rev-vdW-DF2 run on CrSeS in P3m1, on the lattice of VSeS finished: net moment = 0.70 μB per atom
r²SCAN run on CoAg4Cu3 in P3m1, +1.5% biaxial strain in the (10-10) plane, other dimensions held finished: net moment = 0.24 μB per atom
r2SCAN+D3(BJ) run on Cu3CaO4 in #65, -1% uniaxial strain along [010] finished: net moment = 0.12 μB per atom
PBEsol run on Sr2Co3O3S2 in Pbam (remark: not the ground state) finished: net moment = 0.59 μB per atom
HSE06+D3(BJ) run on IrMnO4 in #12 (remark: doubtful) finished: net moment = 0.33 μB per atom
PBEsol run on Ti6CuCo5 in #65, -2% biaxial strain in the (100) plane (remark: doubtful) finished: net moment = 0.18 μB per atom
r²SCAN run on Pd4Mn in #2, +1% uniaxial strain along [010], other dimensions held finished: net moment = 0.00 μB per atom
HSE06 run on FeBe5 in #216, -3% uniaxial strain along [001] finished: net moment = 0.38 μB per atom
WC run on CsCl-type MnRh (remark: not the ground state) finished: net moment = 0.00 μB per atom
r²SCAN run on NbV2CrN4 in #12 finished: net moment = 0.66 μB per atom
r²SCAN run on FeCo in #62 finished: net moment = 2.31 μB per atom [measured: FeCo (Pm-3m): saturation moment per atom 2.5 μB (0 K)]
PBEsol run on Ga2NiFe4 in #166, +1.5% biaxial strain in the (0001) plane finished: net moment = 1.20 μB per atom
HSE06+D3(BJ) run on Mo3VS7Se in #156, on the lattice of TaMo3S7Se finished: net moment = 0.08 μB per atom
PBEsol run on Al6Co in #166, spins ferromagnetic finished: net moment = 0.07 μB per atom
MS2 run on IrCr in #123, on the lattice of VIr finished: net moment = 0.96 μB per atom
PBEsol run on Co6WTa in #25 finished: net moment = 0.30 μB per atom
LDA run on Pd5Co3 in #123 finished: net moment = 0.92 μB per atom
HSE06 run on InAu2Fe in #47, -1.5% uniaxial strain along [100] (remark: doubtful) finished: net moment = 0.00 μB per atom
HSE06 run on MnTlAgTe2 in #22, at 1 GPa finished: net moment = 0.00 μB per atom
PBEsol run on ScFeBi2O6 in #123 finished: net moment = 0.19 μB per atom
MS-PBEl run on NiCo4Ir in #156 finished: net moment = 1.36 μB per atom
SOGGA11 run on FeYC2 in #38 finished: net moment = 0.17 μB per atom
PBEsol run on Li3Mn2Au4 in #12 finished: net moment = 0.89 μB per atom
PBEsol run on BaCaMn4As4 in Pm finished: net moment = 0.01 μB per atom
r²SCAN run on GaIrCaSrO6 in #8, +2% uniaxial strain along [001], other dimensions held finished: net moment = 0.20 μB per atom
r²SCAN run on Ni3Pt4 in #146, spins ferromagnetic finished: net moment = 0.59 μB per atom
SCAN run on AgMnF3 in Pm-3m, on the lattice of AgZnF3 finished: net moment = 0.97 μB per atom
PBEsol run on NiAg2Co2 in #107 finished: net moment = 0.77 μB per atom
r2SCAN+D3(BJ) run on VZrI6 in #162 finished: net moment = 0.38 μB per atom
HSE06 run on Zn4Co5Ta in #123 (remark: doubtful: the cell isn't fully relaxed) finished: net moment = 0.90 μB per atom
mTASK run on CrLiCs2H6 in #164, on the lattice of Rb2LiCrH6 finished: net moment = 0.30 μB per atom
Hartree-Fock run on LuCoGaO4 in Cm, at 3 GPa finished: net moment = 0.00 μB per atom